Simulation summary

compound; symmetry; case; theory; remark; result
bimolecular gas-phase addition [Nb((CH₃)₃CN)(N(CH₃)₂)3] + Si₂H₆ → [Nb(SiH₃NC(CH₃)₃)(N(CH₃)₂)3(SiH₃)]; -; -; PW6B95-D3(BJ)//ωB97X-D3(BJ); not checked against measurements; activation enthalpy at 298 K (from separated reactants, singlet path) 67.3 kJ/mol
bare Pt(111); -; "C atom (in C12H9Co2O6; bonded to 2 C, and to 2 Pt of the surface) of reacted dicobalt hexacarbonyl tert-butylacetylene (split into C12H9Co2O6 (on Pt) and H (on Pt)), coverage 0.94 per nm²"; r²SCAN ΔSCF on r²SCAN+rVV10 geometries; "not checked against measurements; other products may be lower"; "core-level C 1s binding-energy shift (relative to C bonded to 2 C and 2 Co in gaseous CCTBA, after adding the adsorbate-free surface's work function) -0.65 eV; initial-state part of the C 1s shift (relative to C bonded to 2 C and 2 Co in gaseous CCTBA, after adding the adsorbate-free surface's work function) 1.72 eV; final-state (screening) part of the C 1s shift (relative to C bonded to 2 C and 2 Co in gaseous CCTBA, after adding the adsorbate-free surface's work function) -2.37 eV"
CO loss from adsorbed Rh(hfac)(CO)₂, Rh(hfac)(CO)₂* → Rh(hfac)(CO)* + CO*, on Rh(211) at an Si precoverage of 4.5 nm⁻²; -; 1.78 nm² cell, hfac: hexafluoroacetylacetonate; rev-vdW-DF2; DFT didn't follow the whole path; "Rh-C distance in the transition state (breaking bond) 2.24 Å; magnitude of the transition state's imaginary frequency (rigid slab) 204 cm-1; net Bader charge on the adsorbate in the transition state -2.69 e; zero-point correction to the forward barrier -0.04 eV"
clean In₀.₅Ga₀.₅As(110) slab; -; "surface Ga atom (bonded to 3 As, and to O of the adsorbate; 0.5 Å below the adsorbate-free surface's top heavy atom) beside intact adsorbed hexafluoroacetylacetone (enol), adsorbed at an areal density of 0.69/nm²"; r²SCAN on r²SCAN+rVV10 geometries; the alloy is an ordered stand-in; "Bader charge of Ga (ground state) 0.93 e; Bader charge of Ga (with the core hole, counting its charge) 0.92 e"
Si(100)-(2×1), with one OH and one H on each dimer, and every OH on the same side of the row; -; "surface Si atom (bonded to O and 2 Si, and to C of the adsorbate; 1.4 Å below the adsorbate-free surface's top heavy atom) beside reacted CH2 (inserted into a surface Si-Si bond), coverage 0.85 per nm²"; PBEsol ΔSCF on r²SCAN+rVV10 geometries; "the surface is metastable, as it has a lower form; other products may be lower"; "core-level Si 2p3/2 binding energy (from the vacuum level of the adsorbate-free surface, calibrated to one measured line) 104.73 eV; core-level Si 2p3/2 binding-energy shift (relative to the substrate's own line) 1.02 eV"
bilayer of MoSiGeN4 (N-Ge-N-Mo-N-Si-N from the bottom) on MoSi2N4 in AbBcBbA CaAbAaC stacking; -; stacking sequence read from the bottom up, capital letters denote anions, lattice-matched by strain; DFT (LDA); not checked against measurements; "valence band maximum relative to the vacuum above -4.986 eV; conduction band minimum relative to the vacuum above -3.921 eV"
reaction 1/2 [Al(CH3)2Cl]2(g) + 1/4 [CuCl]4(g) → Cu(s) + Al(CH3)Cl2(g) + CH3(g); -; -; rev-vdW-DF2; this method missed its lab check, putting depositions too far uphill; "electronic reaction energy 1.29 eV; reaction free energy with each gas at 1 bar (200 °C) 0.30 eV; reaction free energy with each gas at 1 bar (300 °C) 0.11 eV; reaction free energy with each gas at 1 bar (400 °C) -0.07 eV"
fluorinated monoclinic HfO2(001), with 7.6 bridging F per nm²; -; "Mo atom (in F5Mo; bonded to 5 F, and to O of the surface) of reacted MoF6 (split into F5Mo (on Hf and O) and F (on Hf)), coverage 0.95 per nm²"; PBEsol ΔSCF on r²SCAN+rVV10 geometries; "not checked against measurements; one of several forms of this termination; the surface is metastable, as it has a lower form; other products may be lower; less sure, as electrons probably drifted into a level that the hole pulls down; less sure for a transition metal in a compound"; core-level Mo 3d5/2 binding-energy shift (relative to Mo bonded to 6 F in gaseous MoF6) -2.71 eV
a-InZnO (In:Zn = 1:3); -; "O atom (bonded to 4 Zn; 2.79 Å from the defect) at an O vacancy holding one H (charge +1; as H on metal; the missing O was bonded to 1 In and 3 Zn; nearest metals Zn at 1.8 Å, In at 2.1 Å, Zn at 2.5 Å, Zn at 2.6 Å and Zn at 2.9 Å)"; LAK on r²SCAN geometries; "such values missed their lab check; a learned potential made the glass"; quadrupole coupling C_Q of ¹⁷O 2.71 MHz
GaN in the P63mc structure containing 6.1×10²⁰ hafnium impurities per cubic centimeter on 1.39% of the gallium lattice positions; -; periodically doped with neutral impurities, r2SCAN cell parameters from before doping; DFT (r2SCAN); not checked against measurements; "mean linear lattice strain if the cell were freed 0.241 %; lattice strain along c if the cell were freed 0.233 %; lattice strain perpendicular to c if the cell were freed 0.245 %; linear lattice strain per dopant density 3.96 Å³; theoretical change in the band gap from the dopants' lattice strain alone -0.048 eV"
a-InGaO (In:Ga = 1:2); -; "O atom (bonded to 1 In and 3 Ga; to 3 Ga without the defect; 2.55 Å from the defect) at an O vacancy (charge 0; the missing O was bonded to 1 In and 2 Ga; nearest metals Ga at 1.6 Å, In at 1.7 Å, Ga at 1.9 Å, Ga at 3.0 Å and Ga at 3.4 Å)"; DFT (r2SCAN); "such values missed their lab check; a learned potential made the glass"; "quadrupole coupling C_Q of ¹⁷O 4.84 MHz; field-gradient asymmetry η 0.19"
a-GaZnO (Ga:Zn = 2:1); -; "O atom (bonded to 2 Ga and 1 Zn; 2.61 Å from the defect) at interstitial H (charge -1; as H on metal; nearest metals Ga at 1.6 Å, Zn at 2.1 Å, Ga at 2.3 Å, Ga at 2.9 Å and Ga at 3.1 Å)"; HSE06 on r²SCAN geometries; "such values missed their lab check; a learned potential made the glass; usually not the lowest form at this charge; includes a lasting rearrangement of the glass"; quadrupole coupling C_Q of ¹⁷O 3.05 MHz
hexagonal ruthenium; P6₃/mmc; tungsten impurity atom on the (0001) facet, W adsorbed in an hcp hollow on the terrace, one atom per 8.1 Å of close-packed B-type step ({111}-like microfacet), unreconstructed stepped (011̄9) surface, alternating A- and B-type steps, average terrace width 10.5 Å; DFT (PBEsol); converged only to about 0.04 eV; change in the work function from the clean surface's -0.29 eV
p(2×2)-O/Ir(111) (0.25 ML, fcc hollow); -; F atom (bonded to C, and to Ir of the surface) of intact adsorbed CF3, adsorbed at an areal density of 0.98/nm²; RPBE ΔSCF on r²SCAN+rVV10 geometries; "not checked against measurements; a bond of the surface opens"; core-level F 1s binding-energy shift (relative to F bonded to H in gaseous HF, after adding the adsorbate-free surface's work function) -3.53 eV
erbium-doped Hf₀.₅Zr₀.₅O₂ in the polar Pca2_1 phase, Er on 6.25% of cation sites with compensating V_O on 1.56% of O sites; -; (111) epitaxial film, biaxial strain of -2%, alloy modelled by one Hf₁₅Zr₁₅Er₂O₆₃ SQS, spatially uniform switching where the spacer layers turn polar and the polar layers turn into spacers; r²SCAN+rVV10; -; "mean travel of the anions relative to the cations 0.565 Å; effective charge of an anion over its travel -1.97 e"
tetragonal diplatinum silicide; I4/mmm; freestanding 1.22 nm (112) film, 6-layer slab; RPBE on rescaled r²SCAN geometries; this method missed its lab check on elements' work functions; work function 5.07 eV